First-principles data

* adsorbate-free Ru(0001), C atom (in C2H6FSi; bonded to 3 H and Si; one of 2 alike) of reacted SiMe3F (split into C2H6FSi (on Ru) and CH3 (on Ru)), coverage = 0.99/nm2: r2SCAN on r2SCAN+rVV10 geometries (remark: other products may be lower) Bader charge on C in the ground state -0.75 e, atoms-in-molecules (AIM) charge on C with the core vacancy present and its charge counted -1.40 e, core-hole-induced increase in the adsorbate's Bader electron count (overestimates CT) 0.57
* monoclinic IGZO (space group P2/m), nitrogen interstitial (Nᵢ), Ga and Zn ordered in rows, charge +2, spin 1/2, about Cs symmetry, nucleus: O with 1 N at 1.33 Å, 1 Ga at 2.09 Å and 2 In at 2.37 to 2.39 Å, 1.33 Å from the atom with the most spin: HSE06 local p-channel spin population (PAW-sphere projection) 0.126 electrons
* SiF adsorbed on the Mo (111) facet: r2SCAN+rVV10//rev-vdW-DF2 (remark: the same calculation in rev-vdW-DF2 missed its lab check; some starts fell apart, so it may be short-lived) formation energy (gas-phase references: HF, SiH₄, H₂) -3.10 eV
* HCN(ads) on CH-precovered Ir(111) with a CH areal density of 5.8 × 10^14 cm⁻², slab area 1.03 × 10⁻¹⁴ cm² per cell: rev-vdW-DF2 q_Bader(ads) -0.40 e, change in surface work function after adsorption 0.01 eV, maximum harmonic vibrational wavenumber of the adsorbate 2955 1/cm